At the r²SCAN with semicore states level, an In atom (bonded to 6 O at 2.17 to 2.32 Å) in amorphous InGaZnO4 quenched at 270 K/ps (quenched sample no. 8, free of defects) (remark: such values missed their lab check, which had only other elements; a learned potential made the glass) shows a QCC C_Q for In-115 of -221 MHz.